DFT results

- Rh [Fm-3m, #225], isolated 0.67 nm thick (110) slab, 5 atomic layers, with 9.8 H atoms/nm² adsorbed in an ordered layer on the top face: RPBE on rescaled r²SCAN geometries (remark: not checked against measurements) adsorption energy per H atom (against ½ H2, negative if bound, without zero-point energy) -0.28 eV
- a-In-Zn-O (cation ratio In:Zn = 1:5), O atom (bonded to 1 In and 3 Zn; 2.84 Å from the defect) at an O vacancy (charge 0; the missing O was bonded to 4 Zn; nearest metals Zn at 1.7 Å, Zn at 1.9 Å, Zn at 2.1 Å, Zn at 2.8 Å and Zn at 2.9 Å): r2SCAN meta-GGA (remark: such values missed their lab check; a learned potential made the glass; it may ionize in a larger cell) quadrupole coupling C_Q of ¹⁷O -1.35 MHz, field-gradient asymmetry η 0.60
- β-Si3N4 [P63/m, #176], Al_Si center, charge -1, atom: N with 2 Si at 1.69 Å and 1 Al at 1.83 Å, 1.8 Å from the defect: HSE06 ΔSCF on r²SCAN geometries (remark: such values missed their lab check) core-level N 1s binding-energy shift (relative to the same site in the perfect crystal) -1.39 eV, core-level N 1s binding-energy shift (relative to the mean over N's sites in the perfect crystal) -1.29 eV
- gaseous NiClBr, name: bromochloronickel: B2GP-PLYP-D3(BJ)//ωB97X-D3(BJ) (remark: not checked against measurements; not a one-electron transition, so may not be a spectrum's first strong band) vertical electron affinity 3.46 eV, anion vertical detachment energy 3.60 eV
- Ge, Zn_Ge center, charge -2, no free-carrier scattering, 1e20 defects/cm³: HSE06 (partly with r²SCAN force constants) + T-matrix and Boltzmann transport (remark: the same calculation in r2SCAN missed its lab check on dopants that give free carriers) mean phonon-defect scattering rate (0.5 THz) 0.025 ns⁻¹, mean phonon-defect scattering rate (1 THz) 0.45 ns⁻¹, mean phonon-defect scattering rate (1.5 THz) 3.3 ns⁻¹, mean phonon-defect scattering rate (2 THz) 45 ns⁻¹, mean phonon-defect scattering rate (3 THz) 37 ns⁻¹, mean phonon-defect scattering rate (4 THz) 9.8 ns⁻¹
- an extra N atom in amorphous TaN, mean over cells, without zero-point energy: r2SCAN meta-GGA (remark: not checked against measurements; the glass itself settled at a site, which makes this unsure; a most stable site has a host atom moved to another place, and a lower one may have been missed; a learned potential made the glass) solution energy at the most stable site (per atom, from N2 gas) -1.87 eV
- the aqueous cleavage of the Si-N bond of Si(NH2)-NH at a corner of the cage Si4(NH)6, whose other corners bear H (a cluster model of silicon nitride) by HF with H3O⁺, 3 further explicit waters, etchant at 1 mol/L, its parts already together, direct path with no adduct: ωB97M-V/SMD//B3LYP-D4 (remark: this method missed its lab check; ωB97M-V's Si-N barriers are far below those from measured etch rates) gas-phase electronic part of the Gibbs energy barrier at 25 °C -19.9 kJ/mol, continuum solvation part of the Gibbs energy barrier at 25 °C 32.5 kJ/mol, zero-point part of the Gibbs energy barrier at 25 °C -1.7 kJ/mol, thermal enthalpy part of the Gibbs energy barrier at 25 °C -2.1 kJ/mol, entropic (-TΔS) part of the Gibbs energy barrier at 25 °C 4.6 kJ/mol
- gaseous SiCl2(OH)2, name: dichlorodihydroxysilane: ωB97X-D3(BJ) Si-Cl distance (center to ligand) 2.039 Å, Si-O distance (center to ligand) 1.617 Å, Cl-Si-Cl angle 106 degrees, smallest Cl-Si-O angle 110 degrees, largest Cl-Si-O angle 112 degrees, O-Si-O angle 106 degrees
- amorphous HfO2 on an amorphous SiO2 substrate, Si atom (bonded to 3 O at 1.63 to 1.71 Å and 1 Ti at 2.67 Å; bonded to the added Ti; 1.3 Å into the amorphous SiO2 from the interface) at Ti on Hf's site (charge -3; spin moment 1 μB; at the interface) in a stack: PBEsol ΔSCF on HSE06 geometries (remark: atoms' shifts narrowly missed their lab check; one small model of the interface; includes a wider rearrangement of the stack; atoms move off their sites; the frozen core made Si's shifts 12% too large in test molecules) initial-state part of the Si 2p shift (relative to the same atom without the defect) -1.20 eV, final-state (screening) part of the Si 2p shift (relative to the same atom without the defect) -0.45 eV
- first transition state in the aqueous cleavage of the Ge-O bond of Ge(OH)3-OGe(OH)3 (a cluster model of GeO2) by NH2OH (by its O), 3 further explicit waters, etchant at 1 mol/L, associative path; at this point: Ge-O forms: ωB97M-V/SMD//B3LYP-D4 Ge-O Wiberg bond order (bond to the leaving group) 0.75, intrinsic atomic orbital charge on the central Ge 1.77 e, intrinsic atomic orbital charge on the leaving O -0.94 e, Ge-O Wiberg bond order (forming bond) 0.08
- the reaction CH3NCH(O)O* → CH3NCHO* + O* on Cu(111): rev-vdW-DF2 (remark: not checked against measurements) reaction energy (each species adsorbed separately) -1.14 eV
- bare RuAl(110), Br atom (bonded to 2 Ru of the surface; one of 2 alike) of reacted Br2 (split into 2 × Br (on Ru)), coverage 1.00 per nm²: r²SCAN ΔSCF on r²SCAN+rVV10 geometries (remark: not checked against measurements; other products may be lower) core-level Br 3d5/2 binding-energy shift (relative to Br bonded to Br in gaseous Br2, after adding the adsorbate-free surface's work function) -3.73 eV, initial-state part of the Br 3d5/2 shift (relative to Br bonded to Br in gaseous Br2, after adding the adsorbate-free surface's work function) -0.37 eV, final-state (screening) part of the Br 3d5/2 shift (relative to Br bonded to Br in gaseous Br2, after adding the adsorbate-free surface's work function) -3.36 eV
- gaseous InMe3(OMe2), name: (dimethyl ether)trimethylindium: ωB97M-V without VV10//ωB97X-D3(BJ) dipole moment 3.27 D
- otherwise H-covered 4H-SiC(000-1) with bilayer steps, reaction PH2* → PH* + H* (decomposition of an adsorbed fragment; the group's H moves to a surface Si atom that is two bonds from its site) at two neighbouring atoms of a step's edge (Si-PH2 and bare Si), 2.62 nm² cell: r²SCAN+rVV10 zero-point correction to the activation barrier -0.10 eV, zero-point correction to the reaction energy -0.02 eV
- the gas-phase reaction GeF3 → GeF2 + F: a collision-limit estimate on PBE0-D3(BJ) (remark: not checked against measurements) log10 of an upper bound on the high-pressure rate constant in s⁻¹ (200 °C) -14.2, log10 of an upper bound on the high-pressure rate constant in s⁻¹ (300 °C) -8.8, log10 of an upper bound on the high-pressure rate constant in s⁻¹ (400 °C) -5.1
- isolated neutral S–Se diatomic system, lowest electronic state found, spin-unrestricted: scalar-relativistic r²SCAN net number of unpaired spins (0.2 Å apart) 2, net number of unpaired spins (0.25 Å apart) 2, net number of unpaired spins (0.3 Å apart) 2, net number of unpaired spins (0.35 Å apart) 4, net number of unpaired spins (0.4 Å apart) 4, net number of unpaired spins (0.45 Å apart) 4
- tungsten oxide WO3 [P21/c, #14], F_i center, with the pure elements as reservoirs: rev-vdW-DF2 with HSE06 band edges (remark: a lower state may be missing; the guest may have taken a host atom's site; not checked against measurements) formation energy with Fermi level in mid gap -0.59 eV, most stable charge with Fermi level in mid gap 3 e
- gas-phase dissociative electron attachment e⁻ + HiPr-fmd → (CH3)2CHNCHNH⁻ + iPr, parent molecule: N,N'-diisopropylformamidine: ωB97M-V//ωB97X-D3(BJ) (remark: not checked against measurements) thermochemical threshold energy at 0 K 1.53 eV
- yttrium adatom on free-standing single-layer 1T-SnS2: HSE06 hybrid DFT (remark: a shallow level, mostly set by the cell's size; depends on the cell's size; such values missed their lab check) transition level above valence band (+1/0) 2.10 eV, transition level below conduction band (+1/0) 0.42 eV, transition level relative to the vacuum level (+1/0) -5.34 eV
- splitting of a free TiCl(NH3) molecule into neutral Ti(NH3) and Cl fragments: PBE0-D3(BJ)//ωB97X-D3(BJ) (remark: not checked against measurements; a ground state's spin is unsure) bond dissociation energy at 0 K 5.03 eV
- hafnium zirconium oxide HfZrO4 [Pc, #7], (Si_Hf–V_Zr) defect complex, polar orthorhombic phase, Hf and Zr in alternate (001) planes, charge -4, C1 symmetry, local vibrational mode: the 3rd highest of 4, mostly of atoms other than the defect's Si: PBEsol at r²SCAN's lattice (remark: its lab check passed, but had no case like this) harmonic wavenumber 809 cm-1
- Si(111) with one F bonded to every outermost Si atom, etch step ClF(g) → Cl (on the site's own Si) + F (on the site's own Si), with the surface's Si-Si (the named bond) and Si-F parted (the first reaction of ClF near the Si-Si back bond of (*Si)3SiF), 1.15 nm² cell: r²SCAN+rVV10 (remark: not checked against measurements) adsorption energy before reaction (negative if bound) -0.18 eV, reaction energy (from the separated reactants to the product) -4.01 eV
- gas-phase dissociative electron attachment e⁻ + SiHMe(OEt) → SiH(OEt)⁻ + CH3: CCSD(T)//ωB97X-D3(BJ) (remark: not checked against measurements) thermochemical threshold energy at 0 K 1.85 eV
- gas-phase reaction SiH(NMe2)3 → SiH2(NMe2)2 + MeN=CH2: ωB97M(2)//PBE0-D3(BJ) (remark: not checked against measurements) reaction enthalpy at 298 K 164.5 kJ/mol
- polar o-Hf0.5Zr0.5O2 co-doped with cation-site Gd (3.12%) and anion-site F (1.56%), stress-free, one quasi-random Zr16Hf15GdO63F cell: r²SCAN+rVV10 volume per cation site 33.76 Å³, mean polar displacement of the anions from their fluorite sites 0.286 Å
- bare TiN(100), ordered monolayer of the amine C18H39N (R-NH2 → RNH2*, R = octadecyl): rev-vdW-DF2 (remark: this kind of calculation missed its lab check) packing density with the lowest energy per molecule (out of 3.2, 3.74 and 4.48) 3.20 molecules/nm²
- splitting of a free MoF(NH2) molecule into neutral Mo(NH2) and F fragments: CCSD(T)//ωB97X-D3(BJ) (remark: not checked against measurements; a structure keeps a stray imaginary mode) bond dissociation energy at 0 K 5.63 eV
- amorphous In-Ga-Zn oxide (In:Ga:Zn = 3:1:2), O atom (bonded to 3 In and 1 Zn at 1.93 to 2.25 Å), defect-free, quenched sample 3: r2SCAN meta-GGA (remark: such values missed their lab check; a learned potential made the glass) quadrupole coupling C_Q of ¹⁷O 2.90 MHz, field-gradient asymmetry η 0.14
- amorphous In-Ga-Zn oxide (In:Ga:Zn = 2:1:2), Zn atom (neighbours O at 1.98, 2.02 and 2.08 Å; H at 1.59 Å; nearest metal Ga at 2.78 Å; 1.59 Å from the defect) at an O vacancy holding two H (charge 0; as two H on metals; the missing O was bonded to 2 In, 1 Ga and 1 Zn; nearest metals Zn at 1.9 Å, In at 2.2 Å, Ga at 2.3 Å, In at 2.6 Å and Zn at 3.1 Å): r2SCAN meta-GGA (remark: such values missed their lab check; a learned potential made the glass; includes a lasting rearrangement of the glass) quadrupole coupling C_Q of ⁶⁷Zn 30.5 MHz, field-gradient asymmetry η 0.50
- decomposition of surface-bound MoOBr2 to surface-bound MoOBr and bromine adatom on Mo(110): harmonic transition-state theory on rev-vdW-DF2 (remark: this method missed its lab check on barriers) log10 of the forward rate constant in s⁻¹ (200 °C) 10.8, log10 of the forward rate constant in s⁻¹ (300 °C) 11.1, log10 of the forward rate constant in s⁻¹ (400 °C) 11.2, log10 of the backward rate constant in s⁻¹ (300 °C, per site at unit coverages) 5.1
- aqueous Si(OH)-O at a corner of the prism Si6O9, on the edge between its two triangles, whose other corners bear H, before any attack on the bond shown by the dash: ωB97M-V/SMD//B3LYP-D4 Si-O Wiberg bond order (bond to the leaving group) 0.71, intrinsic atomic orbital charge on the central Si 1.96 e, intrinsic atomic orbital charge on the leaving O -1.01 e, HOMO energy -11.889 eV, LUMO energy (may be a diffuse state) 0.736 eV
- bare W(110) slab, surface W atom (bonded to 10 W, and to Cl of the adsorbate; level with the adsorbate-free surface's top heavy atom; one of 9 alike) beside reacted MoCl5 (split into Cl2Mo (on W) and 3 × Cl (on W)), coverage 0.88 per nm²: r²SCAN on r²SCAN+rVV10 geometries (remark: other products may be lower) Bader charge of W (ground state) 0.12 e, Bader charge of W (with the core hole, counting its charge) -0.44 e, range of the initial-state W 4f7/2 shifts over the like atoms (highest less lowest) 0.09 eV